## Ba₂ZrSnO₆ [Fm3̄m, cubic]
DFT (PBEsol) results
static dielectric constant κ: 28.6

## SiGe₃C₄ [P4̄3m, cubic], +3% (111) biaxial strain
DFT (PBEsol) results
static dielectric constant κ: 11.4

## calcium chloride [Fm3̄m, cubic]
DFT (PBE) results
static dielectric constant κ: 10.9
experiment: CaCl2 (deformed rutile, Pnnm): static permittivity = 10.5

## Zn₅SSe₃Te [Imm2, orthorhombic], +1.6% (001) biaxial strain
DFT (PBE) results
remark: doubtful
static dielectric constant κ: 11.3